DFT results

* tetragonal Al9Fe8Nb3 (space group P4/mmm): r2SCAN volume 13.6 Å³ per atom
* Tl2MnO4 (space group C2/m), double counting: following, kelvin: 600: PBEsol+DMFT at 600 K magnetic ions' share of the states at the poorer edge of that gap 0.0 %
* hexagonal Be3Ni2Y (space group P6/mmm): r2SCAN volume 12.2 Å³ per atom
* cubic Fe2KRbO4 (space group F-43m): r2SCAN energy of formation -1.68 eV per atom
* monoclinic Sn2Cd2AgCs3 (space group C2/m), no spin: r2SCAN density 4.91 g/cm³, cohesive energy 1.95 eV/atom
* monoclinic indium telluride chloride (space group P2_1/c): r2SCAN+rVV10 energy of formation -0.87 eV per atom
* KLuSe2 (space group I41/amd), no spin: r2SCAN bulk modulus 44 GPa
* tetragonal Ga4Au3IrLa2 (space group P4mm): r2SCAN net moment 0.00 μB per atom